First-principles data

| formula | space group | theory | remark | result |
|---|---|---|---|---|
| Tl3OI | P63/mmc | r²SCAN+rVV10 | - | electron effective mass m* 0.29 mₑ |
| Zr₂CuP | Amm2, No. 38 | DFT (r2SCAN) | - | Drude plasma energy ħΩ_p 3.91 eV; vF,rms 4.35 ×10⁵ m/s; ρ·λ 14.0 ×10⁻¹⁶ Ω m²; lowest plasma frequency ωp 3.05 eV; highest plasma frequency ωp in any direction 4.91 eV; figure of merit ρλ along the optimal transport axis 8.76 ×10⁻¹⁶ Ω m² |
| Mg2FePd9 | P4/mmm | DFT (r2SCAN) | - | ρλ product along the least favorable axis 13.9 ×10⁻¹⁶ Ω m²; degree of spin polarization of the current 29 % |
| Ta₃C | R3̄m, No. 166 | DFT (r2SCAN) | - | mean Bader effective charge QB of Ta 0.66 e; mean Bader effective charge QB of C -1.97 e |
| Ag₂SnTe₃ | Imm2, No. 44 | r²SCAN+rVV10 | - | N(EF) 0.089 per eV per atom |
| Au₂In₃ | P6₃/mmc, No. 194 | DFT (r2SCAN) | metallic, and in good metals electrons carry most of the heat | K/μ 3.84; longitudinal sound velocity vL 3.13 km s⁻¹; S-wave velocity VS 1.38 km s⁻¹; mean acoustic wave velocity 1.55 km s⁻¹; T_Debye 162 K; minimum lattice thermal conductivity κ_min 0.40 W/(m K) |
| ReHCl6 | P-1 | r²SCAN+rVV10 | - | net magnetization 0.0 μB/atom |
| Ca3Pt2In | Immm | DFT (r2SCAN) | - | Im ε_inter at ħω = 0.5 eV 40; Im ε_inter at ħω = 0.75 eV 32; Im ε_inter at ħω = 1 eV 22; Im ε_inter at ħω = 1.25 eV 14; Im ε_inter at ħω = 1.5 eV 11; Im ε_inter at ħω = 2 eV 9.2 |
| RbK₂Mg₃H₉ | R3̄m, No. 166 | DFT (r2SCAN) | - | mh (∥ ab) 1.2 mₑ; c-axis hole effective mass 0.85 mₑ |
| NaLi₃Th₂Se₆ | C2/m, No. 12 | r²SCAN shifted to the HSE06 gap | - | n∞ 2.44; ε∞ 5.96; refractive index at 589 nm 2.63; birefringence in the long-wavelength limit 0.122; Δn at 589 nm 0.142; lowest photon energy with direct absorption coefficient α_dir ≥ 1 μm⁻¹ 2.84 eV |
| CsFe(SO₄)₂ | P3̄m1, No. 164 | r²SCAN+U | - | θCW -61 K |
| Ga₂GeSb | I4̄2d, No. 122 | r²SCAN+rVV10 | - | Im ε_inter at ħω = 0.5 eV 7.5; Im ε_inter at ħω = 0.75 eV 3.8; Im ε_inter at ħω = 1 eV 7.7; Im ε_inter at ħω = 1.25 eV 9.6; Im ε_inter at ħω = 1.5 eV 7.1; Im ε_inter at ħω = 2 eV 2.9 |